Simulation summary

formula  symmetry  functional  Bader partial charge averaged over C sites [e]  Bader partial charge averaged over H sites [e]  Bader partial charge averaged over O sites [e]  Bader partial charge averaged over N sites [e]  Bader partial charge averaged over Br sites [e]
C$_{14}$H$_{14}$BrNO$_4$  P2$_1$, monoclinic  r2SCAN+rVV10  0.15  0.07  -0.84  0.45  -0.10